First-principles data

optB88-vdW//rev-vdW-DF2 gives BH* on O-precovered Mo(110), 8.0 O nm⁻² (supercell area of 1.12 nm²) (remark: the same calculation in rev-vdW-DF2 missed its lab check on clean surfaces) an E$_f$ (vs. BH$_3$(g), H$_2$(g)) of -1.06 eV and a change in adsorption energy relative to the clean surface (positive = weaker binding) of 0.46 eV.

hybrid DFT (HSE06) predicts that an O–vacancy defect pair (O$_{i}$–V$_{Si}$) in diamond cubic silicon (μ$_{tot}$(q = +1) = 1 μB, μ$_{tot}$(q = 0) = 0 μB) (remark: a lower electronic state was found; one vibration describes it poorly; such barriers missed their lab check, and real ones can be far lower) has a classical h⁺ capture barrier (CCD curve crossing, q$_{initial}$ = 0) of 0.11 eV.

LC-ωPBE-D3(BJ)/SMD//B3LYP-D4 with no outer waters predicts that the aqueous conversion of [In(C2H3N3)(H2O)5]³⁺ (octahedral, singlet, ligand bound by 1 ring N, protonated at ring N) to [In(C2H3N3)(H2O)6]³⁺ (pentagonal bipyramidal, singlet, ligand bound by 1 ring N, protonated at ring N) (balanced by liquid water; ligand, in any protonation state: 1,2,3-triazole) (remark: not checked against measurements) has a ΔG°(25 °C) of 25.7 kJ/mol.

transition-state theory on ωB97M-V//r2SCAN+rVV10 predicts that tricarbonyl(trimethylenemethane)ruthenium adsorbed on a full inhibitor layer of tris(dimethylamino)(methyl)silane (bound by SiMe(NMe2)3 + H* → SiC5H15N2* + C2H7N; 1.4 per nm²) on amorphous SiO2 with 4.1 OH per nm² (1.45 nm² cell, gas at 10 Pa) (remark: not checked against measurements; one patch of a glass that a learned potential made; the slab has a lower form; with estimated vibrations) has a log₁₀ of the equilibrium fractional surface coverage of the undissociated molecule at 250 °C, reactions excluded of -7.8.

r2SCAN+rVV10 gives polar o-ZrO$_2$ with 6.25% of the cations replaced by Ce ((111) film, in-plane biaxial strain +3%, a single quasi-random Zr$_{30}$Ce$_2$O$_{64}$ configuration) (remark: not checked against measurements) a mean static dielectric constant at fixed strain of 33.6, an out-of-plane static dielectric constant at fixed strain of 34.3, a mean high-frequency relative permittivity of 5.15, a static dielectric tensor component ε$_{11}$ at fixed strain, with 1 along the long axis a of 23.3, a static dielectric constant along b at fixed strain of 34.7 and a static dielectric constant parallel to the polarization axis c at constant strain of 42.8.

hybrid DFT (HSE06) predicts that an O vacancy holding two H in amorphous Ga-Zn oxide (Ga:Zn = 2:1) (Fermi level at the CB minimum, reservoirs ½O$_2$ and ½H$_2$) (remark: a learned potential made the glass; not checked against measurements) has a site-to-site variation (standard deviation) of ΔH$_f$ for the defect with charge +2 of 0.59 eV and a site-to-site variation (standard deviation) of ΔH$_f$ for the defect with charge 0 of 0.24 eV.

r2SCAN+rVV10 gives antipolar o-HfO$_2$ (Pbca) with 12.5% Er cation substitution compensated by 3.12% vacancies on the O sublattice (fully relaxed Hf$_{28}$Er$_4$O$_{62}$ supercell, one special quasi-random structure) (remark: not checked against measurements) a relative energy with respect to the ferroelectric Pca2_1 phase of -5.1 meV per formula unit.

rev-vdW-DF2 on r2SCAN+rVV10 geometries predicts that one Pb atom on free-standing graphene with a divacancy rebuilt as three pentagons and three heptagons (remark: the same calculation in r2SCAN+rVV10 missed its lab check) has an adsorption energy at the most stable site, relative to the isolated atom (positive = bound) of 2.22 eV, an energy of the transition state for crossing the sheet, with the free atom as zero of 6.38 eV, a most favourable site energy, adatom on the perfect sheet taken as zero of -1.76 eV and an energy relative to an adatom on the pristine sheet at the transition state for passing through of 6.85 eV.

hybrid DFT (HSE06) gives Ag on Ga's site in InGaZnO4 [P2/m] (with its cations ordered, in its lowest form at each charge) (remark: the supercell may bias an open shell's anisotropy; not checked against measurements) a min eig(P$_{ij}$), elastic dipole tensor, q = -1, E$_F$ − E$_{VBM}$ = 0 (positive for expansion) of 5.7 eV, a second-largest principal value of the elastic dipole tensor P$_{ij}$ at q = -1 with the Fermi level at the valence band edge (positive sign for expansion) of 11.3 eV and an elastic dipole tensor, max. principal value (q = -1, E$_F$ at VBM, > 0 for expansion) of 15.4 eV.

HSE06 ΔSCF on r2SCAN+rVV10 geometries predicts that a C atom (bonded to 3 H and Al, and to Mg of the surface) of intact adsorbed AlMe3 on bare MgO(100) (coverage 0.71 per nm²) (remark: not checked against measurements) has a C 1s XPS chemical shift vs. gas-phase Al(CH3)3 (its C bonded to 3 H and Al) of -1.74 eV.

DD-RSH-CAM gives K at the In position (K$_{In}$) in ordered In$_{0.125}$Al$_{0.875}$N [Cm] (ordered alloy) a shortest K–N bond length, q = +2 of 2.30 angstrom, a Δr(K) from the lattice site, q = +2 of 0.03 angstrom, a shortest K–N bond length, q = +1 of 2.30 angstrom, a Δr(K) from the lattice site, q = +1 of 0.10 angstrom, a shortest K–N bond length, q = 0 of 2.27 angstrom and a Δr(K) from the lattice site, q = 0 of 0.20 angstrom.

r2SCAN+rVV10 predicts that the reaction Ru(tmm)(CO)3 → C7H5O3Ru* + H* (by C-H scission; Ru(tmm)(CO)3 = tricarbonyl(trimethylenemethane)ruthenium) at a full inhibitor layer of benzenethiol (bound by PhSH → C6H5* + S* + ½ H2; 1.9 per nm²) on pristine Ru(0001) (surface cell area 1.57 nm²) (remark: the inhibitors move aside, over an unknown barrier) has a TS bond length of the reacting C–H pair of 1.59 angstrom, a TS bond length of the reacting H–Ru pair of 1.62 angstrom and a TS bond length of the reacting C–Ru pair of 2.13 angstrom.

HSE06 on r2SCAN geometries gives substitutional S on the N site at a pure-screw threading dislocation (b = c) in gallium(III) nitride [P6$_3$mc] (Burgers vector b = [0001], ξ ∥ [0001], most stable core structure found, defect spacing of 10.4 Å along the dislocation line) (remark: not checked against measurements) an equilibrium charge state q at the dislocation core for E$_F$ = E$_{VBM}$ + E$_g$/2 of 1 e, a most stable charge state in the bulk with the Fermi level at mid-gap of 1 e and a charge transition level ε(+1/-1) at the dislocation core, relative to the bulk VBM of 2.79 eV.

r2SCAN-D4/SMD//B3LYP-D4 with no outer waters gives the reaction [In(H$_2$O)$_6$]³⁺ + CH$_2$N$_5$⁻ ⇌ [In(CH$_3$N$_5$)(OH)(H$_2$O)$_4$]²⁺ + H$_2$O in aqueous solution (ligand, in any protonation state: 5-aminotetrazolate) (remark: the same calculation in ωB97M-V/SMD missed its lab check; the method's mean absolute error on like measurements is 8.8 log units) a log₁₀ K$_{bind}$ (25 °C) of 13.5.

DD-r2SCAN gives an O-site vacancy (V$_{O}$) in cubic yttrium(III) oxide (μ$_{tot}$(q = 0) = 0 μB, μ$_{tot}$(q = -1) = 1 μB) a (0/−1) charge transition level above the VBM of 6.10 eV and a (0/−1) charge transition level below the CBM of 0.71 eV.

rev-vdW-DF2 predicts that the band of the symmetric N-H stretch of weakly hydrogen-bonded NH2 bonded to Si (one mode per cell) at the reacting site after the step N-H* + SiH3(NiPr2) → N-SiH3* + HNiPr2 on β-Si$_3$N$_4$(0001) functionalized with NH$_2$ at 6.0/nm² and NH at 6.0/nm² (1.5 nm² surface cell) (remark: the product may have lower forms) has a mean bond distance of the stretching bonds of 1.021 angstrom.

rev-vdW-DF2 predicts that an ordered monolayer of the amine C18H39N (R-NH2 → RNH2*, R = octadecyl) on bare anatase TiO2(101) (3.45 molecules per nm², 2 per cell) (remark: not checked against measurements) has a SAM formation energy per molecule vs the unfunctionalized surface and gas-phase precursor (negative if exothermic) of -2.63 eV and an area-normalised energy of reaction between the uncoated substrate and the vapour (negative when exothermic) of -9.0 eV/nm².

r2SCAN on PBEsol geometries gives C interstitial at the 1/2⟨110⟩ edge dislocation in metallic rhodium [Fm$\bar{3}$m] (1/2⟨110⟩(111) slip system, dislocation line along ⟨112⟩, one defect every 9.3 Å along the dislocation) (remark: this method missed its lab check in other metals) an E$_b$ to the dislocation, positive if attractive of 0.75 eV.

r2SCAN on HSE06 geometries gives a vacancy of Si next to interstitial H in zinc-blende SiGe [F-43m] (an ordered alloy, charge -1, spin 1, about C3v symmetry, nucleus: H with 1 Ge at 1.53 Å, part of the defect, 2.71 Å from the atom with the most spin) a ¹H Fermi contact coupling of -0.07 MHz, a T(¹H) (A∥ = A$_{iso}$ + 2T) of 0.43 MHz and an integrated spin magnetization in the atom's Voronoi volume of 0.065 electrons.

scalar-relativistic PBE0 predicts that a free pair of neutral palladium and gold atoms (lowest-lying state found, classical elastic scattering, repulsive part of the interaction, vs. relative kinetic energy) (remark: not checked against measurements) has a σ$_{MT}$(E = 100 eV) of 5.45 Å², a σ$_{MT}$(E = 300 eV) of 3.57 Å², a σ$_{MT}$(E = 1000 eV) of 2.08 Å² and a σ$_{MT}$(E = 3000 eV) of 1.18 Å².

DFT (r2SCAN) predicts that H at an interstitial site in amorphous In-Ga-Zn oxide (In:Ga:Zn = 3:2:1 at. ratio) (N = 174 atoms, sample 5, E$_F$ − E$_{CBM}$ = 0, with respect to ½H$_2$) (remark: a learned potential made the glass; not checked against measurements; includes a lasting rearrangement of the glass) has a most-stable-site formation energy (charge -1, OH plus two adjacent trapped electrons) of 0.42 eV.

DFT (r2SCAN) gives interstitial In in a-SiN:H with 20 at.% H (E$_F$ = E$_{CBM}$ − E$_g$/2) (remark: not checked against measurements; the glass is a bond-switching model; the guest binds to a flaw of the glass in some cells) an energetically favored charge state of 1 e.

PBEsol ΔSCF on r2SCAN+rVV10 geometries gives an F atom (in C5H2F5O2; bonded to C; one of 4 alike) of reacted hexafluoroacetylacetone (enol) (split into C5H2F5O2 (on Ti) and F (on Ti)) on TiN(100) (clean surface) (surface coverage 0.86 nm⁻²) (remark: not checked against measurements; other products may be lower) a core-level F 1s binding-energy shift (relative to F bonded to C in gaseous Hhfac, 1.32 Å from its heavy neighbour, after adding the adsorbate-free surface's work function) of -2.67 eV.

RPBE//r2SCAN+rVV10 gives the reaction In* + 3 F* + CH3OH(g) → In vacancy + InF2(OCH3)(g) + HF(g) at a top In atom (originally bonded to 3 O and 3 F) on fluorine-terminated bixbyite-type In$_2$O$_3$(111) with a F surface density of 3.4 nm⁻² (1.78 nm² supercell) (remark: r2SCAN+rVV10 missed its lab check on which materials etch) a total reaction energy per atom removed of 4.19 eV.